First-principles data

We ran DFT (PBEsol) on the aluminum molybdenum nitride AlMoN$_2$ in P-3m1 (at 1.5 GPa) and found that its density of states within about 0.2 eV of the Fermi level is 0.276 states/eV per atom and its mean Fermi velocity is 6.589 10⁵ m/s. When Ni$_3$PtGe$_2$Si$_2$ in Pm (+1.5% equibiaxial strain in (001), other strain components zero) is calculated with r2SCAN meta-GGA, the density of states within about 0.2 eV of the Fermi level is 0.290 states/eV per atom. We ran DFT (PBE) on the zirconium titanium silicide ZrTi$_3$Si$_4$ in Pm (-2.4% (100) biaxial strain) and found that its density of states within about 0.2 eV of the Fermi level is 0.317 states/eV per atom, its energy relative to the unstrained cell is 18.52 meV/atom and its mean in-plane stress, positive in tension is -8.180 GPa. When VSnHfSe6 in P3m1 is calculated with rev-vdW-DF2, the density of states within about 0.2 eV of the Fermi level is 0.347 states/eV per atom, the spin polarisation near the Fermi level is 66.06 % and the largest spin moment on one atom is 1.316 μB. We ran RPBE on TaW2Mo in P2/m (+2.25% biaxial strain in the (001) plane, other dimensions held) and found that its density of states within about 0.2 eV of the Fermi level is 0.402 states/eV per atom and its mean Fermi velocity is 7.178 10⁵ m/s. We ran MS2 on YAg$_2$Te$_2$F in Cmmm (at the lattice parameters of Na$_2$YTe$_2$F) and found that its density of states within about 0.2 eV of the Fermi level is 0.175 states/eV per atom. When the tantalum vanadium molybdenum silicide TaVMoSi$_6$ in P2 (at 3 GPa) is calculated with DFT (PBE), the density of states within about 0.2 eV of the Fermi level is 0.403 states/eV per atom. When Sn$_2$NTe in Pmm2 is calculated with LAK, the density of states within about 0.2 eV of the Fermi level is 0.330 states/eV per atom. When a 2D sheet of TiCoO$_2$Br$_2$ is calculated with DFT (PBEsol), the density of states within about 0.2 eV of the Fermi level is 0.395 states/eV per atom, the spin polarisation near the Fermi level is -80.56 % and the largest spin moment on one atom is 2.398 μB. We ran DFT (PBE) on Heusler Co$_2$FeGe (at 5 GPa) (remark: doubtful) and found that its density of states within about 0.2 eV of the Fermi level is 0.792 states/eV per atom and its spin polarisation near the Fermi level is -52.06 %. When the hafnium molybdenum nitride HfMoN$_2$ in Pnnm (uniaxial strain ε = +0.5% along [010]) is calculated with DFT (PBE), the density of states within about 0.2 eV of the Fermi level is 0.415 states/eV per atom. When YSbTeSe in R3m (at the lattice parameters of YBiTeSe) is calculated with DFT-LDA, the density of states within about 0.2 eV of the Fermi level is 0.491 states/eV per atom and the mean Fermi velocity is 4.239 10⁵ m/s. We ran BLYP on a 2D sheet of cadmium iron oxide Cd$_2$FeO$_6$ (remark: doubtful: the run may have ended in a false, metastable or unconverged electronic or spin state) and found that its density of states within about 0.2 eV of the Fermi level is 1.093 states/eV per atom, its spin polarisation near the Fermi level is 5.22 % and its largest spin moment on one atom is 2.174 μB. When the hafnium nitride Hf$_2$N in P4$_2$/mnm is calculated with DFT-LDA, the density of states within about 0.2 eV of the Fermi level is 0.433 states/eV per atom. We ran DFT (PBEsol) on the molybdenum niobium nitride MoNb$_2$N$_3$ in P-3m1 and found that its density of states within about 0.2 eV of the Fermi level is 0.533 states/eV per atom. When the Li-Pb compound Li$_3$Pb in Fm-3m is calculated with DFT (PBE), the density of states within about 0.2 eV of the Fermi level is 0.327 states/eV per atom and the mean Fermi velocity is 8.219 10⁵ m/s.